Computed values

Ta4NbMo5 (space group P4/mmm) by optB88-vdW (remark: doubtful: it includes the strain energy of another functional's geometry) -> enthalpy of formation -0.18 eV per atom
Au2ZnGa2 (space group P63/mmc), silver dopant on a gold site, substituted fraction x = 1/12 by HISS -> average DOS within approximately ±0.4 eV of the Fermi level 0.299 states/eV per atom
As2S5 (space group C2/c) by rVV10 -> enthalpy of formation -0.16 eV per atom; vs observed: As2S5 (amorphous): formation enthalpy = -146 kJ/mol, or -0.216 eV/atom (298.15 K)
Hf2WIrO8 (space group Cmmm), neutral tungsten on the hafnium site, 24 atoms per supercell by HSE06 -> theoretical largest gap near E_F 0.767 eV, theoretical E_LUMO − E_HOMO 0.767 eV, net spin magnetization integrated over the cell 2 Bohr magnetons, highest spin magnetic moment among all atomic sites 1.013 Bohr magnetons
Mg2Au2Ag3 (space group C2/m), (100) surface, film thickness 8.8 Å by r2SCAN -> workfunction 3.57 eV
LaZn4 (space group Cmcm), (100) surface, 6.2 Å film by r2SCAN -> mean distance to the closest neighbouring atom 2.617 Å, geometric slab thickness excluding atomic radii 5.575 Å, minimum interatomic distance 2.431 Å
ZnCuS2 (space group P-4m2) by r2SCAN -> average volume per atom 18.4 Å^3/atom
In4Al2N5As (space group Cm), neutral missing indium atom (site 1 of 4), 36-atom simulation cell, with respect to the elemental phases by HSE06 (remark: doubtful: it includes the strain energy of another functional's geometry) -> formation energy 3.48 eV
TaWSSe3 (space group P-3m1), neutral tungsten on the tantalum site, 36-atom simulation cell, with respect to the elemental phases by HSE06 (remark: doubtful: it includes the strain energy of another functional's geometry) -> formation energy 0.88 eV
Y3Ru2Zn (space group P4/mmm), (110) surface, film thickness 9.6 Å by LDA (remark: doubtful: it includes the strain energy of another functional's geometry) -> surface formation energy 1.55 J m-2
CaIrP (space group P213), cobalt dopant on an iridium site, substituted fraction x = 1/8 by LDA -> average DOS within approximately ±0.4 eV of the Fermi level 0.263 states/eV per atom
Fe5Pt2PdNi2 (space group P4/mmm), (110) surface, film thickness 7.4 Å by PBEsol -> mean distance to the closest neighbouring atom 2.473 Å, geometric slab thickness excluding atomic radii 5.763 Å, minimum interatomic distance 2.360 Å
Fe2TlS2 (space group I4/mmm), manganese dopant on an iron site, substituted fraction x = 1/10 by PET-OMat-S (machine-learned potential) -> substitution energy E_sub -0.04 eV
WMo3S4Te4 (space group P-6m2), neutral missing molybdenum atom (next to 6 Te), 48 atoms per supercell by HSE06 (remark: doubtful: the moment doesn't fit the electron count, so bands are partly filled on this k-mesh) -> theoretical E_LUMO − E_HOMO 0.000 eV, net spin magnetization integrated over the cell 1 Bohr magnetons, highest spin magnetic moment among all atomic sites 0.287 Bohr magnetons
Li2CrO2F (space group P-3m1), neutral missing fluorine atom, 24 atoms per supercell by DD-r²SCANH (remark: not the ground state) -> theoretical largest gap near E_F 3.158 eV, theoretical E_LUMO − E_HOMO 1.894 eV, net spin magnetization integrated over the cell 13 Bohr magnetons, highest spin magnetic moment among all atomic sites 2.904 Bohr magnetons
Ag13In3 (space group Amm2), neutral indium on the silver site (site 4 of 7), 32 atoms per supercell by HSE06 -> average DOS within approximately ±0.4 eV of the Fermi level 0.234 states/eV per atom
CaMg2AsSb (space group P3m1), neutral magnesium on the calcium site, 45-atom simulation cell, with respect to the elemental phases by PBEsol -> formation energy 1.85 eV
SrMgCu2Ga2 (space group P-3m1), (11-20) surface, film thickness 4.3 Å by PBEsol -> average DOS within approximately ±0.2 eV of the Fermi level 0.375 states/eV per atom
RhZn2Ga (space group P21/m), (010) surface, film thickness 6.2 Å by PBEsol -> workfunction 4.64 eV
KSnF3 (space group P21/m), strontium dopant on a potassium site, substituted fraction x = 1/6 by r2SCAN -> theoretical largest gap near E_F 1.612 eV, theoretical E_LUMO − E_HOMO 0.000 eV
ZrAu (space group P4/mmm) by r2SCAN -> average DOS within approximately ±0.2 eV of the Fermi level 1.063 states/eV per atom, ⟨v_F⟩ 5.258 10⁵ m/s
Sc19NbGe12 (space group P312) by HSE12s (remark: doubtful: the average over energy may be far from the value at the Fermi level itself, and can even change the other way) -> average DOS within approximately ±0.4 eV of the Fermi level 0.476 states/eV per atom
Cs2IrFCl5 (space group I4mm), (100) surface, film thickness 10.7 Å by r²SCAN+D3(BJ) -> highest spin magnetic moment among all atomic sites 0.572 Bohr magnetons
NiCu2Zn3 (space group P-3m1), neutral missing zinc atom (next to 5 Cu and 3 Ni), 36-atom simulation cell, with respect to the elemental phases by PBEsol (remark: doubtful) -> formation energy 1.64 eV